We ran PBEsol on Ga-site Zn (Zn_Ga) in tetragonal Zr4GaSb (P4/mcc, tetragonal) (sublattice concentration 1/4) and found that its D(E) averaged from about 0.4 eV below to about 0.4 eV above EF is 0.730 states/eV per atom.

We ran r2SCAN+D3(BJ)-ATM+SOC on a neutral vacant C site (Vac_C) (next to 2 Ta and 4 Ti) in orthorhombic TaTi3C4 (Cmmm, orthorhombic) (32-site supercell) and found that its D(E) averaged from about 0.4 eV below to about 0.4 eV above EF is 0.218 states/eV per atom.

We ran mBEEF on Ni-site Mn (Mn_Ni) in hexagonal CuNiO2 (P6_3/mmc, hexagonal) (sublattice concentration 1/8) and found that its D(E) averaged from about 0.4 eV below to about 0.4 eV above EF is 0.364 states/eV per atom, its spin polarization around the Fermi energy is 94.43 %, its net spin magnetization integrated over the cell is 11 μ_B and its maximum local spin moment is 2.921 μ_B.

When C-site B (B_C) (site 4 of 4) in rhombohedral Hf2Ta5C7 (R-3m, rhombohedral) (14.3% B-doped) is calculated with r2SCAN, the D(E) averaged from about 0.4 eV below to about 0.4 eV above EF is 0.264 states/eV per atom.